Computed values

When Ca on Ga's site next to Li on Ga's site in beta-Ga2O3 (space group C2/m) (charge 0, spin 1/2, on the Ga site with 4 O at a mean 1.84 Å and the Ga site with 6 O at a mean 2.00 Å, about C1 symmetry, nucleus: Li with 4 O at 1.77 to 2.29 Å, part of the defect, 2.47 Å from the atom with the most spin) is calculated with PBEsol on HSE06 geometries, the ⁷Li isotropic hyperfine coupling constant is -1.43 MHz, the anisotropic ⁷Li hyperfine constant b (A∥ = a + 2b) is 2.03 MHz, the ⁷Li quadrupole coupling constant (QCC) is 0.37 MHz and the Voronoi atomic spin population ρ is -0.001 electrons. When the point defect Li_C in diamond (carbon) (charge -2, spin 1/2, about C3v symmetry, nucleus: Li with 7 C at 1.70 to 2.40 Å, part of the defect, 1.86 Å from the atom with the most spin) is calculated with HSE06 hybrid DFT, the ⁷Li isotropic hyperfine coupling constant is 11.9 MHz, the anisotropic ⁷Li hyperfine constant b (A∥ = a + 2b) is 6.26 MHz, the ⁷Li quadrupole coupling constant (QCC) is -0.63 MHz, the quadrupole asymmetry parameter is 0.00, the Voronoi atomic spin population ρ is 0.083 electrons and the l = 0 projected spin population in the atom's PAW sphere is 0.002 electrons.